Computed values

Calculations on GaIn3Se3S (space group Pm, #6) with SevenNet-l3i5+D3(BJ) (machine-learned potential) yield an isotropic shear modulus μ (Hill approximation) of 12.27 GPa, a VRH-averaged elastic modulus E of 32.32 GPa and a ν_H of 0.317.
Calculations on GaAl3BaO7 (space group P63, #173) with HSE06 yield an isotropic shear modulus μ (Hill approximation) of 86.74 GPa, a VRH-averaged elastic modulus E of 221.1 GPa, a mixing energy relative to BaGa4O7 and BaAl4O7 in the P63/m structure of 11.62 meV/atom, a ν_H of 0.274, a speed of sound (longitudinal, polycrystalline) of 7.733 km s⁻¹ and a S-wave velocity of the polycrystalline material of 4.312 km s⁻¹.
With GGA-PBEsol, we obtain for NaCd2InS4 (space group Cm) an isotropic shear modulus μ (Hill approximation) of 12.47 GPa, a VRH-averaged elastic modulus E of 34.39 GPa, a ν_H of 0.379, a speed of sound (longitudinal, polycrystalline) of 3.998 km s⁻¹, a S-wave velocity of the polycrystalline material of 1.767 km s⁻¹ and a θ_D from the mean sound velocity of 201.7 K.
Calculations on Y4As3Sb (space group Cmmm, #65) with PET-MAD-S 1.6 (machine-learned potential) yield an isotropic shear modulus μ (Hill approximation) of 46.83 GPa, a VRH-averaged elastic modulus E of 114.6 GPa, a ν_H of 0.223, a speed of sound (longitudinal, polycrystalline) of 4.833 km s⁻¹, a S-wave velocity of the polycrystalline material of 2.885 km s⁻¹ and a θ_D from the mean sound velocity of 321.3 K.
With SevenNet-l3i5 (machine-learned potential), we obtain for Ca4La3YIr4Zn4 (space group C2) an isotropic shear modulus μ (Hill approximation) of 19.59 GPa, a VRH-averaged elastic modulus E of 53.00 GPa, an ω_max(Γ) of the simulation cell of 192.7 1/cm, a mixing energy relative to CaLaIrZn and CaYIrZn in the Amm2 structure of 0.758 meV/atom, a ν_H of 0.352 and a speed of sound (longitudinal, polycrystalline) of 3.469 km s⁻¹.
With SevenNet-l3i5 (machine-learned potential), we obtain for AlCaAsO (space group P63mc, #186) an isotropic shear modulus μ (Hill approximation) of 27.64 GPa, a VRH-averaged elastic modulus E of 71.10 GPa, an elastic tensor component C11 of 110.7 GPa, an elastic tensor component C12 of 50.33 GPa, an elastic tensor component C13 of 30.48 GPa and an elastic tensor component C33 of 72.49 GPa.
Calculations on MgCa3S2O2 (space group Cmmm, #65) with vdW-DF-cx yield an isotropic shear modulus μ (Hill approximation) of 53.30 GPa, a VRH-averaged elastic modulus E of 128.6 GPa, a ν_H of 0.207, a speed of sound (longitudinal, polycrystalline) of 7.173 km s⁻¹, a S-wave velocity of the polycrystalline material of 4.361 km s⁻¹ and a θ_D from the mean sound velocity of 549.1 K.
Calculations on Mo2W3Ta2 (space group C2/m, #12) with PET-OMat-S (machine-learned potential) yield an isotropic shear modulus μ (Hill approximation) of 98.35 GPa, a VRH-averaged elastic modulus E of 261.2 GPa and a ν_H of 0.328.
With MACE-MPA-0 (machine-learned potential), we obtain for K5LiSb2 (space group R-3m) an isotropic shear modulus μ (Hill approximation) of 6.20 GPa, a VRH-averaged elastic modulus E of 16.31 GPa, an elastic tensor component C11 of 28.09 GPa, an elastic tensor component C12 of 12.12 GPa, an elastic tensor component C13 of 4.21 GPa and an elastic tensor component C33 of 34.47 GPa.
Calculations on Rb2FeH4 (space group I4/mmm) with MACE-MPA-0 (machine-learned potential) yield an isotropic shear modulus μ (Hill approximation) of 5.83 GPa, a VRH-averaged elastic modulus E of 15.59 GPa, an elastic tensor component C11 of 21.80 GPa, an elastic tensor component C12 of 13.05 GPa, an elastic tensor component C13 of 10.68 GPa and an elastic tensor component C33 of 31.23 GPa.
With PET-MAD-S 1.6+D3(BJ) (machine-learned potential), we obtain for CdZnCu4Si2S4Se4 (space group P1, #1) an isotropic shear modulus μ (Hill approximation) of 27.84 GPa, a VRH-averaged elastic modulus E of 74.35 GPa, an ω_max(Γ) of the simulation cell of 491.6 1/cm, a mixing energy relative to Cu2ZnSiS2Se2 and Cu2CdSiS2Se2 in the C2 structure of 5.568 meV/atom, a ν_H of 0.335 and a speed of sound (longitudinal, polycrystalline) of 4.782 km s⁻¹.
Calculations on V3IrRh (space group Cmmm) with MACE-MPA-0 (machine-learned potential) yield an isotropic shear modulus μ (Hill approximation) of 66.47 GPa, a VRH-averaged elastic modulus E of 179.2 GPa, an ω_max(Γ) of the simulation cell of 266.1 1/cm, a mixing energy relative to V3Rh2 and V3Ir2 in the I4/mmm structure of -8.370 meV/atom, a ν_H of 0.347 and a speed of sound (longitudinal, polycrystalline) of 5.104 km s⁻¹.
With MACE-MPA-0 (machine-learned potential), we obtain for TiNi6SiGe3 (space group P-6m2, #187) an isotropic shear modulus μ (Hill approximation) of 60.14 GPa, a VRH-averaged elastic modulus E of 160.6 GPa, an elastic tensor component C11 of 245.9 GPa, an elastic tensor component C12 of 129.8 GPa, an elastic tensor component C13 of 131.3 GPa and an elastic tensor component C33 of 197.6 GPa.
With PET-OMat-S (machine-learned potential), we obtain for Li8TeS3 (space group Pm-3m, #221) an isotropic shear modulus μ (Hill approximation) of 26.17 GPa, a VRH-averaged elastic modulus E of 62.18 GPa, an ω_max(Γ) of the simulation cell of 491.2 1/cm, a mixing energy relative to Li2S and Li2Te in the Fm-3m structure of 36.06 meV/atom, a ν_H of 0.188 and a speed of sound (longitudinal, polycrystalline) of 5.513 km s⁻¹.
Calculations on Mg2GeSiN4 (space group Pmn21, #31) with GGA-PBEsol yield an isotropic shear modulus μ (Hill approximation) of 84.01 GPa, a VRH-averaged elastic modulus E of 215.7 GPa, a ν_H of 0.284, a speed of sound (longitudinal, polycrystalline) of 8.539 km s⁻¹ and a S-wave velocity of the polycrystalline material of 4.692 km s⁻¹.
With MACE-MPA-0 (machine-learned potential), we obtain for AlTiZrSc (space group P4/nmm, #129) an isotropic shear modulus μ (Hill approximation) of 48.07 GPa, a VRH-averaged elastic modulus E of 123.6 GPa, an elastic tensor component C11 of 139.3 GPa, an elastic tensor component C12 of 97.85 GPa, an elastic tensor component C13 of 70.53 GPa and an elastic tensor component C33 of 119.9 GPa.